Simulation summary

r²SCAN-D4/SMD//B3LYP-D4 with no outer waters run on aqueous conversion of [La(OH)(H2O)7]²⁺ (dodecahedral, singlet) to [La(OH)(H2O)6]²⁺ (pentagonal bipyramidal, singlet), balanced with H2O(l) (remark: not checked against measurements) finished: ΔG°(25 °C) = 6.1 kJ/mol
PBE0-D3(BJ)/SMD//B3LYP-D4 with no outer waters run on aqueous conversion of [Fe(C3H4N2)(H2O)5]²⁺ (octahedral, quintet, ligand bound by 1 ring N, protonated at ring N) to [Fe(C3H4N2)(H2O)4]²⁺ (trigonal bipyramidal, quintet, ligand bound by 1 ring N, protonated at ring N), balanced by liquid water; ligand, in any protonation state: pyrazole (remark: not checked against measurements) finished: ΔG°(25 °C) = 10.3 kJ/mol
PBE0-D3(BJ)/SMD//B3LYP-D4 with no outer waters run on the aqueous conversion of [Pb(C2H7NO)(H2O)4]²⁺ (distorted pentagonal pyramidal, singlet, ligand bound by 1 alcohol OH and 1 amine N, protonated at coordinated alcohol O) to [Pb(C2H7NO)(H2O)2]²⁺ (seesaw, singlet, ligand bound by 1 alcohol OH and 1 amine N, protonated at coordinated alcohol O), balanced by liquid water; ligand, in any protonation state: ethanolamine (remark: not checked against measurements) finished: ΔG°(25 °C) = -9.4 kJ/mol
ωB97M-V/SMD//B3LYP-D4 with 12 explicit outer waters and a learned potential's vibrations run on aqueous conversion of [Y(C3H2O4)(H2O)5]⁺ (capped trigonal prismatic, singlet, ligand bound by 2 carboxyl O) to [Y(C3H2O4)(H2O)8]⁺ (tricapped trigonal prismatic, singlet, ligand bound by 1 carboxyl O), balanced by liquid water; ligand, in any protonation state: malonate (remark: not checked against measurements; unsure by about 10 kJ/mol) finished: ΔG°(25 °C) = 18.0 kJ/mol
ωB97M-V/SMD//B3LYP-D4 with no outer waters run on aqueous conversion of [Sc(C2O4)(H2O)5]⁺ (capped trigonal prismatic, singlet, ligand bound by 2 carboxyl O) to [Sc(C2O4)(H2O)4]⁺ (octahedral, singlet, ligand bound by 2 carboxyl O), balanced by liquid water; ligand, in any protonation state: oxalate (remark: not checked against measurements) finished: ΔG°(25 °C) = 5.1 kJ/mol
r²SCAN-D4/SMD//B3LYP-D4 with no outer waters run on aqueous conversion of [MoO2(H2PO4)(OH)(H2O)2] (distorted octahedral, singlet, ligand bound by 1 phosphoryl O, protonated at phosphoryl O ×2) to [MoO2(H2PO4)(OH)(H2O)] (octahedral, singlet, ligand bound by 2 phosphoryl O, protonated at phosphoryl O ×2), balanced by liquid water; ligand, in any protonation state: phosphate (remark: not checked against measurements) finished: ΔG°(25 °C) = 4.6 kJ/mol
PBE0-D3(BJ)/SMD//B3LYP-D4 with no outer waters run on aqueous conversion of [Mn(OH)2(H2O)3] (distorted trigonal bipyramidal, sextet) to [Mn(OH)2(H2O)2] (tetrahedral, sextet), balanced with H2O(l) (remark: not checked against measurements) finished: ΔG°(25 °C) = -1.3 kJ/mol
ωB97M-V/SMD//B3LYP-D4 with no outer waters run on the aqueous conversion of [VOF3(H2O)2] (distorted octahedral, singlet) to [VOF3(H2O)] (square pyramidal, singlet), balanced by liquid water (remark: not checked against measurements) finished: ΔG°(25 °C) = 1.8 kJ/mol
PBE0-D3(BJ)/SMD//B3LYP-D4 with no outer waters run on aqueous conversion of [Ba(NO3)(H2O)8]⁺ (distorted capped square antiprismatic, singlet, ligand bound by 1 O) to [Ba(NO3)(H2O)6]⁺ (dodecahedral, singlet, ligand bound by 2 O), balanced by liquid water; ligand, in any protonation state: nitrate (remark: not checked against measurements) finished: ΔG°(25 °C) = -15.5 kJ/mol
r²SCAN-D4/SMD//B3LYP-D4 with no outer waters run on the aqueous conversion of [Ce(H3SiO4)(OH)(H2O)6]⁺ (square antiprismatic, doublet, ligand bound by 1 O, protonated at O ×3) to [Ce(H2SiO4)(H2O)7]⁺ (dodecahedral, doublet, ligand bound by 1 O, protonated at O ×2), balanced by liquid water; ligand, in any protonation state: silicate (remark: not checked against measurements; Ce's f orbital was held fixed, which can move it by several kJ/mol) finished: ΔG°(25 °C) = 19.9 kJ/mol
PBE0-D3(BJ)/SMD//B3LYP-D4 with no outer waters run on aqueous conversion of [Ba(C5H7O2)(H2O)7]⁺ (distorted tricapped trigonal prismatic, singlet, ligand bound by 2 carbonyl O) to [Ba(C5H7O2)(H2O)5]⁺ (capped octahedral, singlet, ligand bound by 2 carbonyl O), balanced by liquid water; ligand, in any protonation state: acetylacetonate (remark: not checked against measurements) finished: ΔG°(25 °C) = -5.1 kJ/mol
PBE0-D3(BJ)/SMD//B3LYP-D4 with no outer waters run on aqueous conversion of [ReO3(OH)(H2O)] (distorted trigonal bipyramidal, singlet) to [ReO3(OH)] (tetrahedral, singlet), balanced with H2O(l) (remark: not checked against measurements) finished: ΔG°(25 °C) = -14.0 kJ/mol
PBE0-D3(BJ)/SMD//B3LYP-D4 with no outer waters run on aqueous conversion of [Ru(C2H6NO)(H2O)4]²⁺ (octahedral, doublet, ligand bound by 1 alcohol O and 1 amine N) to [Ru(C2H7NO)(OH)(H2O)4]²⁺ (octahedral, doublet, ligand bound by 1 amine N, protonated at alcohol O), balanced by liquid water; ligand, in any protonation state: ethanolamine (remark: not checked against measurements) finished: ΔG°(25 °C) = 24.9 kJ/mol
PBE0-D3(BJ)/SMD//B3LYP-D4 with no outer waters run on aqueous conversion of [Ru(C3H2O4)2(H2O)2]⁻ (octahedral, doublet, ligand bound by 4 carboxyl O) to [Ru(C3H2O4)(C3H3O4)(OH)(H2O)2]⁻ (octahedral, doublet, ligand bound by 3 carboxyl O, protonated at carboxyl O), balanced by liquid water; ligand, in any protonation state: malonate (remark: not checked against measurements) finished: ΔG°(25 °C) = 24.8 kJ/mol
LC-ωPBE-D3(BJ)/SMD//B3LYP-D4 with no outer waters run on the aqueous conversion of [Zn(P2O7)(H2O)4]²⁻ (octahedral, singlet, ligand bound by 2 phosphoryl O) to [Zn(P2O7)(H2O)3]²⁻ (trigonal bipyramidal, singlet, ligand bound by 2 phosphoryl O), balanced by liquid water; ligand, in any protonation state: pyrophosphate (remark: not checked against measurements) finished: ΔG°(25 °C) = -1.4 kJ/mol
ωB97M-V/SMD//B3LYP-D4 with 12 explicit outer waters and a learned potential's vibrations run on aqueous conversion of [Sn(C2H4O7P2)(H2O)2]²⁻ (seesaw, singlet, ligand bound by 2 phosphoryl O, protonated at alcohol O) to [Sn(C2H4O7P2)]²⁻ (trigonal pyramidal, singlet, ligand bound by 1 alcohol O and 2 phosphoryl O, protonated at phosphoryl O), balanced by liquid water; ligand, in any protonation state: 1-hydroxyethane-1,1-diphosphonate (remark: not checked against measurements; unsure by about 10 kJ/mol) finished: ΔG°(25 °C) = 38.0 kJ/mol
LC-ωPBE-D3(BJ)/SMD//B3LYP-D4 with no outer waters run on aqueous conversion of [Hf(C2H2O3)(OH)2(H2O)3] (pentagonal bipyramidal, singlet, ligand bound by 1 alcohol O and 1 carboxyl O) to [Hf(C2H2O3)(OH)2(H2O)2] (octahedral, singlet, ligand bound by 1 alcohol O and 1 carboxyl O), balanced by liquid water; ligand, in any protonation state: glycolate (remark: not checked against measurements) finished: ΔG°(25 °C) = -15.6 kJ/mol
r²SCAN-D4/SMD//B3LYP-D4 with no outer waters run on aqueous conversion of [Bi(C2H5NO2)(OH)(H2O)3]²⁺ (distorted pentagonal pyramidal, singlet, ligand bound by 2 carboxyl O, protonated at amine N) to [Bi(C2H5NO2)(OH)(H2O)3]²⁺ (square pyramidal, singlet, ligand bound by 1 carboxyl O, protonated at amine N), ligand, in any protonation state: glycinate (remark: not checked against measurements) finished: ΔG°(25 °C) = 7.8 kJ/mol
ωB97M-V/SMD//B3LYP-D4 with no outer waters run on the aqueous conversion of [FeCl5(H2O)]²⁻ (octahedral, sextet) to [FeCl5]²⁻ (trigonal bipyramidal, sextet), balanced by liquid water (remark: not checked against measurements) finished: ΔG°(25 °C) = -12.2 kJ/mol
LC-ωPBE-D3(BJ)/SMD//B3LYP-D4 with no outer waters run on aqueous conversion of [Ce(SO4)2(H2O)5] (distorted capped square antiprismatic, singlet, ligand bound by 4 sulfuryl O) to [Ce(SO4)2(H2O)4] (dodecahedral, singlet, ligand bound by 4 sulfuryl O), balanced by liquid water; ligand, in any protonation state: sulfate (remark: not checked against measurements) finished: ΔG°(25 °C) = -0.3 kJ/mol
ωB97M-V/SMD//B3LYP-D4 with no outer waters run on aqueous conversion of [Ce(NH2O)(H2O)6]²⁺ (distorted dodecahedral, doublet, ligand bound by 1 O on N and 1 amine N) to [Ce(NH2O)(H2O)7]²⁺ (capped square antiprismatic, doublet, ligand bound by 1 O on N and 1 amine N), balanced by liquid water; ligand, in any protonation state: hydroxylamine (remark: not checked against measurements) finished: ΔG°(25 °C) = 0.6 kJ/mol
PBE0-D3(BJ)/SMD//B3LYP-D4 with no outer waters run on aqueous conversion of [CeF3(H2O)3] (distorted octahedral, doublet) to [CeF3(H2O)2] (trigonal bipyramidal, doublet), balanced with H2O(l) (remark: not checked against measurements) finished: ΔG°(25 °C) = -4.5 kJ/mol
ωB97M-V/SMD//B3LYP-D4 with no outer waters run on aqueous conversion of [Sb(C6H6O7)(OH)] (distorted seesaw, singlet, ligand bound by 1 alcohol O and 2 carboxyl O, protonated at carboxyl O ×2) to [Sb(C6H6O7)(OH)(H2O)] (seesaw, singlet, ligand bound by 1 alcohol O and 1 carboxyl O, protonated at carboxyl O ×2), balanced by liquid water; ligand, in any protonation state: citrate (remark: not checked against measurements) finished: ΔG°(25 °C) = 14.8 kJ/mol
r²SCAN-D4/SMD//B3LYP-D4 with no outer waters run on aqueous conversion of [Ga(CH3N5)(OH)2(H2O)3]⁺ (octahedral, singlet, ligand bound by 1 ring N, protonated at ring N) to [Ga(CH2N5)(OH)(H2O)4]⁺ (octahedral, singlet, ligand bound by 1 ring N), balanced by liquid water; ligand, in any protonation state: 5-aminotetrazolate (remark: not checked against measurements) finished: ΔG°(25 °C) = 4.2 kJ/mol